First-principles data

2H-MoS2 (space group P63/mmc) with Se replacing 2.08% of the S atoms (7.7×10²⁰ cm⁻³), bulk layered structure, periodically repeated neutral impurities, r2SCAN+rVV10 lattice of the pure host, spin-orbit coupling not included / LAK on r2SCAN+rVV10 geometries (remark: not checked against measurements) / no. of free carriers per dopant (host conduction or valence band) 0.00
Ge-doped InAlP2 (P-4m2, 1.4×10²¹ cm⁻³, 12.5% of In sites substituted), ordered alloy, periodic dopants in charge state q = 0, undoped lattice parameters from r2SCAN, w/o SOC / LAK on r2SCAN geometries (remark: not checked against measurements; one dopant per cell can't show mixed charge states) / no. of free carriers per dopant (host conduction or valence band) 0.00
cubic SrTiO3 (Pm-3m) with Zr on 3.7% of the Ti sites (6.2×10²⁰ cm⁻³), periodic array of neutral dopants, at the undoped r2SCAN lattice, no spin-orbit coupling / r2SCAN (remark: not checked against measurements; forms that distort the whole host were lower) / no. of free carriers per dopant (host conduction or valence band) 0.00
heavily zinc-doped 3C-SiC (F-43m, doping concentration 1.5×10²¹ cm⁻³, 3.12% C-site substitution), without spin-orbit coupling, periodic arrangement of neutral dopant atoms, undoped bulk r2SCAN cell dimensions / LAK on r2SCAN geometries (remark: not checked against measurements; one dopant per cell can't show mixed charge states) / no. of free carriers per dopant (host conduction or valence band) 0.00
α-Ga2O3 (R-3c) with Mo on 3.12% of the Ga sites (1.3×10²¹ cm⁻³), periodic array of neutral dopants, at the undoped r2SCAN lattice, no spin-orbit coupling / TASK on r2SCAN geometries (remark: not checked against measurements; one dopant per cell can't show mixed charge states) / no. of free carriers per dopant (host conduction or valence band) 0.00
4H-SiC (P63mc) doped with selenium to 1.3×10²¹ cm⁻³ (2.78% of the carbon sites), neutral dopants in a periodic supercell, hexagonal site with 4 Si neighbours, lattice fixed at the undoped host's r2SCAN values, site symmetry m, without spin-orbit coupling / HSE06 on r2SCAN geometries (remark: not checked against measurements; another form is close in energy, and other methods may prefer it; one dopant per cell can't show mixed charge states) / no. of free carriers per dopant (host conduction or valence band) 0.00
3C-SiC (F-43m) with V on 3.12% of the Si sites (1.5×10²¹ cm⁻³), periodic array of neutral dopants, at the undoped r2SCAN lattice, site symmetry -42m, no spin-orbit coupling / TASK on r2SCAN geometries (remark: not checked against measurements; another form is close in energy, and other methods may prefer it; one dopant per cell can't show mixed charge states) / no. of free carriers per dopant (host conduction or valence band) 0.00
ZnO (P63mc) with Sr on 1.39% of the Zn sites (5.9×10²⁰ cm⁻³), periodic array of neutral dopants, at the undoped r2SCAN lattice, no spin-orbit coupling / TASK on r2SCAN geometries (remark: not checked against measurements) / no. of free carriers per dopant (host conduction or valence band) 0.00
2H-MoS2 (P63/mmc) with C on 2.08% of the S sites (7.7×10²⁰ cm⁻³), bulk layered crystal, periodic array of neutral dopants, at the undoped r2SCAN+rVV10 lattice, no spin-orbit coupling / r2SCAN on r2SCAN+rVV10 geometries (remark: not checked against measurements; one dopant per cell can't show mixed charge states) / no. of free carriers per dopant (host conduction or valence band) 0.00
Hf_Zn-doped MgZnO2 (Pmc21) at 12.5% site fraction, 2.6×10²¹ Hf/cm³, ordered alloy, periodic dopants in charge state q = 0, undoped lattice parameters from r2SCAN, w/o SOC / r2SCAN (remark: not checked against measurements; the host is distorted throughout the cell; one dopant per cell can't show mixed charge states) / no. of free carriers per dopant (host conduction or valence band) 0.00
MgZnO2 (Pmc21) with Sn on 12.5% of the Mg sites (2.6×10²¹ cm⁻³), ordered alloy, periodic array of neutral dopants, at the undoped r2SCAN lattice, no spin-orbit coupling / LAK on r2SCAN geometries (remark: not checked against measurements; the host is distorted throughout the cell; one dopant per cell can't show mixed charge states) / no. of free carriers per dopant (host conduction or valence band) 0.00
2H-MoS2 (space group P63/mmc) with Sn replacing 4.17% of the Mo atoms (7.7×10²⁰ cm⁻³), bulk layered, fixed cell of the undoped crystal (r2SCAN+rVV10), periodic neutral dopants, C2v site, SOC excluded / HSE06 on r2SCAN+rVV10 geometries (remark: not checked against measurements; another form is close in energy, and other methods may prefer it; one dopant per cell can't show mixed charge states) / no. of free carriers per dopant (host conduction or valence band) 0.00